formula	space group	theory	result
antiperovskite Ca3BiN	Pm-3m	r²SCAN+rVV10	density 4.95 g/cm³; cohesive energy 4.05 eV/atom
Ta₅ReSe₃	Pmmn	r²SCAN+rVV10	volume 19 Å³/atom
ScMg$_5$Pt$_6$Sn$_3$	P3m1, trigonal	GGA-PBE	net moment 0.0 μB/atom
Hg$_2$Ni$_3$PdS$_6$	P$\bar{3}$m1, trigonal	r²SCAN+rVV10	density 7.01 g/cm³; cohesive energy 3.65 eV/atom; states at Fermi level 0.194 per eV per atom
YMnGa	P4/nmm, tetragonal	GGA-PBE	energy of formation -0.3 eV/atom
CsRbPb$_2$I$_6$	Fm$\bar{3}$m, cubic	r²SCAN+rVV10	energy of formation -1.1 eV/atom
Gd3GaS6	P21/c	GGA-PBE	energy of formation -1.6 eV/atom
RbCuTe	P63/mmc	GGA-PBE	energy of formation -0.6 eV/atom
Ca$_2$BeN$_2$	C2/m, monoclinic	r²SCAN+rVV10	computed band gap 1.6 eV
CsCaBiCl$_6$	P312, trigonal	r²SCAN+rVV10	net moment 0.0 μB/atom
Mg$_8$O$_7$F$_2$	P$\bar{1}$, triclinic	r²SCAN+rVV10	net moment 0.0 μB/atom
Bi$_4$SnTe$_7$	P3m1, trigonal	HSE	computed least direct gap 0.16 eV